Calculated properties

compound	symmetry	lab value	method	electronic DOS in a window of about ±0.4 eV centered on the Fermi energy [states/eV per atom]	spin polarization around the Fermi energy [%]	max. atomic spin moment ms [μ_B]
cubic manganese aluminum (MnAl)	Pm-3m	MnAl (τ, P4/mmm): ordered moment = 1.94 μB (for Mn)	OFR2	0.732	-21.57	2.952